Simulation summary

1. Ti8C2N3 (C2/m, No. 12), neutral titanium vacancy (next to 1 C and 3 N), calculated in a cell of 26 atoms: GGA-PBEsol density of states within about 0.4 eV of the Fermi energy 0.479 states/eV per atom
2. Sc4NS (C2/m), Br substituting for S, 1 in 6: r²SCAN ΔE_sub 2.61 eV
3. monocalcium aluminate (CaAl2O4) (P21/m, No. 11), mercury-on-aluminum substitution (site 2 of 2), 1 out of 16: r²SCAN (remark: doubtful: two programs disagree under PBEsol) ΔE_sub 11.17 eV
4. In5NP3As (R3m), (11-20) surface, 4.1 Å film: WC calculated minimum direct band gap 1.713 eV
5. In2Ga3As4Sb (I-4m2, No. 119), neutral lithium at an interstitial site, calculated in a cell of 30 atoms: r²SCAN largest host-atom relaxation distance 0.140 Å
6. Ti2Sn3S6Se4 (P3m1, No. 156): HSE06+D3(BJ) calculated maximum bandgap in the neighbourhood of the Fermi energy 0.790 eV, calculated energy gap between occupied and unoccupied states 0.790 eV
7. Zr8N2O3 (C2/m): vdW-DF-cx (remark: doubtful: it includes the strain energy of another functional's geometry) heat of formation -2.03 eV per atom
8. Sc4ZrCu5(1 0 1) (P4/mmm, No. 123), film thickness 12.6 Å: HISS density of states within about 0.2 eV of the Fermi energy 0.499 states/eV per atom
9. In2GaAlSb4 (P-4m2), Tl substituting for In (site 2 of 3), 1 in 8: HSE ΔE_sub 0.65 eV
10. Sr2Rh4InAs3 (P-4m2, No. 115), neutral rhodium vacancy (site 2 of 3), 30-atom host supercell, chemical potentials taken from the elemental phases: r2SCAN+D3(BJ) defect formation enthalpy ΔHf 1.40 eV
11. Zr6AuSn (Pm-3, No. 200), neutral tin-on-gold antisite, 32-atom host supercell, chemical potentials taken from the elemental phases: MACE-MPA-0 (machine-learned potential) defect formation enthalpy ΔHf -0.15 eV
12. Ge2N2S (Cmc21, No. 36): GGA-PBEsol heat of formation -0.21 eV per atom
13. Y5HfP6(0 1 0) (C2/m, No. 12), film thickness 5.9 Å: r²SCAN density of states within about 0.2 eV of the Fermi energy 0.338 states/eV per atom
14. LaCuO3 (Pbcm, No. 57): r2SCAN+D3(BJ) heat of formation -2.26 eV per atom
15. Ir3CuAl4 (P4/mmm): MACE-MPA-0 (machine-learned potential) bulk elastic modulus 223 GPa
16. Hf2Nb2CN2(1 0 0) (Imm2, No. 44), film thickness 11.0 Å: HSE calculated electronic band gap 0.00 eV
17. La2WMoC3 (Cm, No. 8): GGA-PBEsol average volume per atom 16.0 A^3/atom
18. Ti3Ta2NbRu6 (I4mm), neutral Ti vacancy (site 3 of 3), 24-atom cell: HSE density of states within about 0.4 eV of the Fermi energy 0.311 states/eV per atom
19. chalcopyrite CuBSe2(1 1 0), film thickness 3.7 Å: WC (remark: doubtful: it includes the strain energy of another functional's geometry) E_surf 0.33 J/m2
20. ScAsTe (P4/nmm), neutral Te vacancy, 24-atom cell: r²SCAN (remark: doubtful) density of states within about 0.4 eV of the Fermi energy 0.227 states/eV per atom
21. Sr2LaTaO6 (P21/c, No. 14), neutral strontium vacancy, calculated in a cell of 40 atoms: HSE avg. 1NN radial relaxation around the defect (+ outward, − inward) 0.333 Å, largest host-atom relaxation distance 1.334 Å
22. Ba3Ag5 (Cmcm), (110) surface, 8.9 Å film: r²SCAN work function 2.60 eV
23. RaMn2O3 (C2/m, No. 12), neutral fluorine at an interstitial site, 36-atom host supercell, chemical potentials taken from the elemental phases: HSE defect formation enthalpy ΔHf -2.45 eV
24. Zn2BiSbO6 (R-3): HSE12 calculated maximum bandgap in the neighbourhood of the Fermi energy 3.953 eV, calculated energy gap between occupied and unoccupied states 3.953 eV
25. HfTa3C2 (P-3m1, No. 164): LDA (remark: doubtful: it includes the strain energy of another functional's geometry) heat of formation -0.63 eV per atom
26. Hf6CuTe2(10-10) (P-62m, No. 189), film thickness 19.5 Å: GGA-PBEsol E_surf 1.46 J/m2
27. Ba2Ti5O9 (P4/mmm, No. 123), neutral oxygen vacancy (site 1 of 4), 32-atom host supercell, chemical potentials taken from the elemental phases: r2SCAN+D3(BJ)-ATM defect formation enthalpy ΔHf 7.15 eV
28. Li2H4O2BrI (Pmm2, No. 25), neutral iodine-on-bromine antisite, 40-atom host supercell, chemical potentials taken from the elemental phases: r²SCAN defect formation enthalpy ΔHf 0.62 eV
29. MgHg2ZnS4(11-20) (R3m, No. 160), film thickness 4.0 Å: r²SCAN E_vac − E_CBM 3.49 eV
30. BaSrAgCuO4 (Pmmm): SevenNet-0 (machine-learned potential) average volume per atom 15.6 A^3/atom
31. LaSc5Al4 (P4/mmm, No. 123), barium-on-lanthanum substitution, 1 out of 4: vdW-DF3-opt1 (remark: doubtful: it includes the strain energy of another functional's geometry) ΔE_sub 0.89 eV
32. δ′-SrSiO3 (P21/c): r²SCAN calculated maximum bandgap in the neighbourhood of the Fermi energy 5.480 eV, calculated energy gap between occupied and unoccupied states 5.480 eV